Calculated properties

| Compound | Symmetry | System | Method | Remark | Result |
|---|---|---|---|---|---|
| NbWPtCu | Pmm2 | - | r2SCAN+D3(BJ)-ATM | - | cell volume per atom 15.0 Å3/atom |
| Zn2RbI5 | C2 | - | AM05 | - | formation energy from the elements -0.91 eV per atom |
| BeCd2HgS4 | I-42m | - | DFT-r2SCAN | - | cell volume per atom 22.2 Å3/atom |
| Cu3Ni3Hf2 | R32 | on the lattice of Ti2Ni3Cu3 | DFT-r2SCAN | - | N(E) within ~0.2 eV of E_F 0.403 states/eV per atom |
| scandium tribromide | P63/m | - | MS0 | doubtful | harmonic average of the effective mass of holes over crystal directions 7.835 m0 |
| GaAlRb2S4 | C2 | - | DFT-HSE06 | doubtful: the cell may not be fully relaxed | computed bandgap energy 4.13 eV |
| Al2B3As3Sb2 | Imm2 | +2% uniaxial strain along [010] | PET-OMat-S (machine-learned potential) | - | cell volume per atom 19.7 Å3/atom |
| AgPt2Mg4 | R-3m | - | PET-OMat-S (machine-learned potential) | - | formation energy from the elements -0.62 eV per atom |
| Zn4AuBa5 | P4/mmm | - | DFT-r2SCAN | - | N(E) within ~0.2 eV of E_F 0.861 states/eV per atom |
| Pt5Cr | P4/mmm | -0.5% biaxial strain in the (001) plane | DFT-PBEsol | - | net magnetization 0.06 Bohr magnetons per atom |
| PdPtMn6 | Fm-3m | - | DFT-PBEsol | - | formation energy from the elements 0.03 eV per atom |
| CaPd3Ge | Imma | on the lattice of BaPd3Ge | r2SCAN-L | - | N(E) within ~0.2 eV of E_F 0.425 states/eV per atom |